DFT results

## rutile GeO2, Au_Ge center, in its lowest form at each charge
r²SCAN results
remark: not checked against measurements
(+/0) donor level above the valence band: 1.19 eV
pressure coefficient of ε(+1/0) − E_V: 26 meV/GPa
pressure derivative of the (+1/0) level depth below the conduction-band minimum: 26 meV/GPa